Simulation summary

O on N's site next to S on N's site in wurtzite AlN [P63mc] (charge +1, spin 1/2, about C1 symmetry, nucleus: Al with 3 N at 1.88 to 1.91 Å and 1 O at 2.04 Å, 2.69 Å from the atom with the most spin) was studied in r²SCAN on HSE06 geometries (remark: this charge is never the stable one), where its ²⁷Al CQ equals 11.7 MHz and its ∫(ρ↑ − ρ↓) dV over the atom's Voronoi cell equals 0.168 electrons.

Within transition-state theory with Eckart tunneling on CCSD(T)//ωB97X-D3(BJ) (ωB97X-V for some structures), the metathesis reaction WH(O)F3 + AlH3 → WH2(O)F2 + AlH2F in the gas phase (remark: not checked against measurements; in ωB97M-V at 300 °C it's limited by collisions, so only an upper bound; overstated, as the saddle lies below the reactants; the pair may be trapped as a complex; its basis overbinds saddles with such heavy atoms, so the barrier is probably too low) is found to have a common logarithm of the high-pressure limiting rate coefficient in cm³ molecule⁻¹ s⁻¹ at 100 °C of -9.4, a common logarithm of the high-pressure limiting rate coefficient in cm³ molecule⁻¹ s⁻¹ at 200 °C of -9.3, a common logarithm of the high-pressure limiting rate coefficient in cm³ molecule⁻¹ s⁻¹ at 300 °C of -9.3 and a common logarithm of the high-pressure limiting rate coefficient in cm³ molecule⁻¹ s⁻¹ at 400 °C of -9.3.

One Xe atom in amorphous GeSe2 (at one cell's lowest site, centred 1.84 Å from the nearest atom of the undisturbed glass, closest contact Xe to Se 3.60 Å) was studied in r²SCAN on r²SCAN+rVV10 geometries (remark: not checked against measurements; a learned potential made the glass; counted from a lower form of the glass), where its solution energy E_sol (gas-phase reference, negative = bound) equals 0.20 eV.

Ti_Si at an a-type edge threading dislocation in SiC [P6_3mc, #186] (4H, Burgers vector b = 1/3⟨11-20⟩, dislocation line ∥ [0001], (1-100) glide plane, most stable core found, one defect every 10.1 Å along the dislocation) was studied in r²SCAN (remark: this method missed its lab check in Si; may not be converged with the cell's size; a better reconstructed core would probably bind less), where its defect–dislocation interaction energy at defect charge q = 0, with attraction counted as positive equals 2.56 eV.

Within r²SCAN on r²SCAN+rVV10 geometries, a surface Ru atom (bonded to O and 9 Ru, and to N of the adsorbate; 1.0 Å below the adsorbate-free surface's top heavy atom) beside intact adsorbed SiH2(NEt2)2 on 0.25 ML O(hcp)/Ru(0001)-(2×2) (adsorbate coverage of 0.57 per nm²) (remark: partly dissociated, with a bond stretched by over 18%; at best metastable, as a reacted form is lower; a bond of the surface opens) is found to have a ground-state QTAIM charge of Ru of 0.33 e and a q_Bader(Ru) with the core hole (hole charge included) of 0.02 e.

Within G0W0@ωB97X-D3(BJ)//ωB97X-D3(BJ), gaseous Mo(C6H6)(CO)2 (name: (benzene)dicarbonylmolybdenum) (remark: not checked against measurements) is found to have an ionization energy of occupied level 13, counted from the highest, degenerate levels grouped of 18.0 eV, an ionization energy of occupied level 14, counted from the highest, degenerate levels grouped of 20.2 eV, an ionization energy of occupied level 15, counted from the highest, degenerate levels grouped of 24.2 eV, an ionization energy of occupied level 16, counted from the highest, degenerate levels grouped of 26.9 eV and an ionization energy of occupied level 17, counted from the highest, degenerate levels grouped of 33.2 eV.

a cluster of 3 Zn atoms on adsorbate-free Si(100) in the p(2×2) buckled-dimer reconstruction (prior to any reaction with the substrate) was studied in GGA-PBEsol (remark: the same calculation in r2SCAN+rVV10 missed its lab check; may include a change of the surface itself), where its energy of the heaped or upright form relative to the flat-lying form equals 0.33 eV.

polar o-Hf0.5Zr0.5O2 co-doped on the cation sublattice with Ba (6.25%) and W (6.25%) (zero stress, single Hf14Zr14Ba2W2O64 SQS, homogeneous polarization switching via Pbcm, O ions crossing the cation planes) was studied in HSE06 on r²SCAN+rVV10 geometries, where its calculated energy band gap (at the transition state) equals 3.64 eV.